Computed values

Within PBEsol on HSE06 geometries, Mn incorporated on the Ga sublattice adjacent to B incorporated on the Ga sublattice in hexagonal GaN (charge +1, spin 3/2, about C1 symmetry, nucleus: N with 1 Mn at 1.88 Å and 3 Ga at 2.00 to 2.01 Å, 1.88 Å from the atom with the most spin) is found to have an isotropic ¹⁴N hyperfine coupling a of -1.96 MHz, an axial ¹⁴N hyperfine coupling b (A∥ = a + 2b) of -1.40 MHz, a quadrupole coupling eQVzz/h of ¹⁴N of 0.89 MHz and a net spin on the atom (in its Voronoi cell) of 0.000 electrons.

A native N interstitial adjacent to Si incorporated on the Al sublattice in wurtzite AlN in P63mc (charge -1, spin 1/2, about C1 symmetry, nucleus: N with 1 Si at 1.82 Å and 3 Al at 1.89 to 1.90 Å, 1.82 Å from the atom with the most spin, mean of 2 alike) was studied in r2SCAN on HSE06 geometries (remark: this charge is never the stable one; in a test radical the isotropic part was over 25% off the all-electron value), where its isotropic ¹⁴N hyperfine coupling a equals 48.0 MHz and its axial ¹⁴N hyperfine coupling b (A∥ = a + 2b) equals 3.17 MHz.

Within PBEsol on HSE06 geometries, a B-on-N antisite defect adjacent to Al incorporated on the B sublattice in h-BN (at the measured lattice, charge +3, spin 1/2, about Cs symmetry, nucleus: N with 3 B at 1.43 to 1.49 Å, 3.17 Å from the atom with the most spin, mean of 2 alike) is found to have an isotropic ¹⁴N hyperfine coupling a of 1.05 MHz, an axial ¹⁴N hyperfine coupling b (A∥ = a + 2b) of 1.47 MHz, a quadrupole coupling eQVzz/h of ¹⁴N of 0.80 MHz and a net spin on the atom (in its Voronoi cell) of 0.027 electrons.